DFT results

antiferroelectric sodium cyanide by r2SCAN -> Na RMS displacement per axis at 0 K 0.073 Å, C RMS displacement per axis at 0 K 0.088 Å, N RMS displacement per axis at 0 K 0.085 Å
orthorhombic La2TiO5 by r2SCAN -> La RMS displacement per axis at 0 K 0.033 Å, Ti RMS displacement per axis at 0 K 0.040 Å, O RMS displacement per axis at 0 K 0.060 Å
VFeP [Pnma] by r2SCAN -> V RMS displacement per axis at 0 K 0.040 Å, Fe RMS displacement per axis at 0 K 0.035 Å, P RMS displacement per axis at 0 K 0.041 Å
K1 Se8 V5 [Cm, no. 8] by r2SCAN -> K RMS displacement per axis at 0 K 0.074 Å, V RMS displacement per axis at 0 K 0.046 Å, Se RMS displacement per axis at 0 K 0.041 Å
CaNiSi2 [Cmcm] by r2SCAN -> Ca RMS displacement per axis at 0 K 0.048 Å, Ni RMS displacement per axis at 0 K 0.042 Å, Si RMS displacement per axis at 0 K 0.051 Å
Sb4 Te3 [R-3m, no. 166] by r²SCAN+rVV10 -> Sb RMS displacement per axis at 0 K 0.044 Å, Te RMS displacement per axis at 0 K 0.042 Å
K3 Na1 O8 W2 [C2/c, no. 15] by r2SCAN -> K RMS displacement per axis at 0 K 0.066 Å, Na RMS displacement per axis at 0 K 0.066 Å, W RMS displacement per axis at 0 K 0.036 Å, O RMS displacement per axis at 0 K 0.075 Å
Ag2 F6 Pt1 [R-3, no. 148] by r²SCAN+rVV10 -> Ag RMS displacement per axis at 0 K 0.050 Å, Pt RMS displacement per axis at 0 K 0.034 Å, F RMS displacement per axis at 0 K 0.067 Å
Ca1 F1 Mg1 O4 V1 [C2/c, no. 15] by r2SCAN -> Ca RMS displacement per axis at 0 K 0.056 Å, Mg RMS displacement per axis at 0 K 0.051 Å, V RMS displacement per axis at 0 K 0.038 Å, O RMS displacement per axis at 0 K 0.061 Å, F RMS displacement per axis at 0 K 0.059 Å
Al1 In2 N3 [Cmc21, no. 36] by r2SCAN -> In RMS displacement per axis at 0 K 0.034 Å, Al RMS displacement per axis at 0 K 0.043 Å, N RMS displacement per axis at 0 K 0.051 Å
Ba1 In6 O12 Sr2 [P-6, no. 174] by r2SCAN -> Ba RMS displacement per axis at 0 K 0.040 Å, Sr RMS displacement per axis at 0 K 0.037 Å, In RMS displacement per axis at 0 K 0.033 Å, O RMS displacement per axis at 0 K 0.056 Å
KYCu2O4 [P4/mmm] by r2SCAN -> K RMS displacement per axis at 0 K 0.056 Å, Y RMS displacement per axis at 0 K 0.036 Å, Cu RMS displacement per axis at 0 K 0.039 Å, O RMS displacement per axis at 0 K 0.058 Å
O5 Si1 V1 Zn1 [P-1, no. 2] by r²SCAN+U -> Zn RMS displacement per axis at 0 K 0.046 Å, V RMS displacement per axis at 0 K 0.038 Å, Si RMS displacement per axis at 0 K 0.040 Å, O RMS displacement per axis at 0 K 0.055 Å
Al1 Co4 Fe3 [P4/mmm, no. 123] by r2SCAN -> Fe RMS displacement per axis at 0 K 0.037 Å, Co RMS displacement per axis at 0 K 0.037 Å, Al RMS displacement per axis at 0 K 0.046 Å
triclinic niobium trisulphide by r²SCAN+rVV10 -> Nb RMS displacement per axis at 0 K 0.033 Å, S RMS displacement per axis at 0 K 0.050 Å
Hf1 O4 V1 [P2/c, no. 13] by r²SCAN+U -> Hf RMS displacement per axis at 0 K 0.027 Å, V RMS displacement per axis at 0 K 0.036 Å, O RMS displacement per axis at 0 K 0.052 Å
LaV2Al20 [Fd-3m] by r2SCAN -> La RMS displacement per axis at 0 K 0.033 Å, V RMS displacement per axis at 0 K 0.038 Å, Al RMS displacement per axis at 0 K 0.056 Å
Mg1 O2 Zn1 [Pmc21, no. 26] by r2SCAN -> Mg RMS displacement per axis at 0 K 0.050 Å, Zn RMS displacement per axis at 0 K 0.042 Å, O RMS displacement per axis at 0 K 0.054 Å
PbZrO3 (lead zirconium oxide) [P21/c, no. 14] by r2SCAN -> Pb RMS displacement per axis at 0 K 0.035 Å, Zr RMS displacement per axis at 0 K 0.034 Å, O RMS displacement per axis at 0 K 0.060 Å
Cl4 S1 Tl6 [P4/mnc, no. 128] by r²SCAN+rVV10 -> Tl RMS displacement per axis at 0 K 0.047 Å, S RMS displacement per axis at 0 K 0.058 Å, Cl RMS displacement per axis at 0 K 0.070 Å
Cs2 Ge2 Hg3 S8 [P-1, no. 2] by r²SCAN+rVV10 -> Cs RMS displacement per axis at 0 K 0.053 Å, Hg RMS displacement per axis at 0 K 0.045 Å, Ge RMS displacement per axis at 0 K 0.045 Å, S RMS displacement per axis at 0 K 0.059 Å
L21 Ni2TaGa by r2SCAN -> Ni RMS displacement per axis at 0 K 0.049 Å, Ta RMS displacement per axis at 0 K 0.030 Å, Ga RMS displacement per axis at 0 K 0.040 Å
Co2N (dicobalt nitride) [Pnnm, no. 58] by r2SCAN -> Co RMS displacement per axis at 0 K 0.042 Å, N RMS displacement per axis at 0 K 0.053 Å
As2 O5 Pb2 [P21/c, no. 14] by r2SCAN -> Pb RMS displacement per axis at 0 K 0.037 Å, As RMS displacement per axis at 0 K 0.042 Å, O RMS displacement per axis at 0 K 0.066 Å
Co1 K1 O2 [P4/nmm, no. 129] by r²SCAN+U -> K RMS displacement per axis at 0 K 0.058 Å, Co RMS displacement per axis at 0 K 0.040 Å, O RMS displacement per axis at 0 K 0.060 Å
Cu2 Mn1 Te4 Zn1 [I-42m, no. 121] by r²SCAN+rVV10 -> Cu RMS displacement per axis at 0 K 0.053 Å, Zn RMS displacement per axis at 0 K 0.053 Å, Mn RMS displacement per axis at 0 K 0.052 Å, Te RMS displacement per axis at 0 K 0.043 Å
Ir1 O6 Y2 [P21/c, no. 14] by r2SCAN -> Y RMS displacement per axis at 0 K 0.038 Å, Ir RMS displacement per axis at 0 K 0.028 Å, O RMS displacement per axis at 0 K 0.056 Å
Ba2 C1 Cl2 N2 [C2/m, no. 12] by r²SCAN+rVV10 -> Ba RMS displacement per axis at 0 K 0.042 Å, C RMS displacement per axis at 0 K 0.061 Å, N RMS displacement per axis at 0 K 0.068 Å, Cl RMS displacement per axis at 0 K 0.063 Å
Ni1 O10 U3 [P-1, no. 2] by r²SCAN+U -> Ni RMS displacement per axis at 0 K 0.040 Å, U RMS displacement per axis at 0 K 0.026 Å, O RMS displacement per axis at 0 K 0.062 Å
Nd2NiMnO6 double perovskite by r²SCAN+U -> Nd RMS displacement per axis at 0 K 0.032 Å, Ni RMS displacement per axis at 0 K 0.037 Å, Mn RMS displacement per axis at 0 K 0.033 Å, O RMS displacement per axis at 0 K 0.055 Å
Ca6 Hf1 O8 [Fm-3m, no. 225] by r2SCAN -> Ca RMS displacement per axis at 0 K 0.046 Å, Hf RMS displacement per axis at 0 K 0.027 Å, O RMS displacement per axis at 0 K 0.055 Å
As4 Ba1 Sr1 [Pm, no. 6] by r²SCAN+rVV10 -> Ba RMS displacement per axis at 0 K 0.039 Å, Sr RMS displacement per axis at 0 K 0.044 Å, As RMS displacement per axis at 0 K 0.046 Å